Computed values

formula & space group & case & method & remark & result \\
\hline
bimolecular gas-phase addition step HCOOH + MoOCl4 → Mo(HCOO)(OH)Cl4 & - & - & ωB97M-V//ωB97X-D3(BJ) & - & Eckart tunneling factor at the highest transition state (100 °C) 1; Eckart tunneling factor at the highest transition state (200 °C) 1; Eckart tunneling factor at the highest transition state (300 °C) 1; Eckart tunneling factor at the highest transition state (400 °C) 1 \\
hafnon (HfSiO4) & - & F_O–N_O complex, charge +1, spin 1/2, about Cs symmetry, nucleus: O with 1 Si at 1.63 Å and 2 Hf at 2.10 to 2.32 Å, 2.96 Å from the atom with the most spin, mean of 2 alike & r²SCAN on HSE06 geometries & in a test radical the isotropic part was over 25% off the all-electron value & isotropic ¹⁷O hyperfine coupling a -4.83 MHz; axial ¹⁷O hyperfine coupling b (A∥ = a + 2b) -2.52 MHz \\
MgO & Fm-3m & Al on Mg's site next to a vacancy of Mg, charge +1, spin 1, about C2v symmetry, nucleus: Mg with 6 O at 2.05 to 2.14 Å, 2.14 Å from the atom with the most spin, mean of 4 alike & DD-PBE0 on HSE06 geometries & - & net spin on the atom (in its Voronoi cell) -0.005 electrons \\
In-Ga-Zn oxide (amorphous, 10:1:1 metal atomic ratio) & - & O atom (bonded to 4 In; 3.49 Å from the defect) at interstitial H (charge -1; as H on metal; nearest metals In at 1.8 Å, Ga at 2.3 Å, In at 2.9 Å, In at 2.9 Å and In at 3.7 Å) & LAK on r²SCAN geometries & such values missed their lab check; a learned potential made the glass; usually not the lowest form at this charge & quadrupole coupling C_Q of ¹⁷O 2.74 MHz \\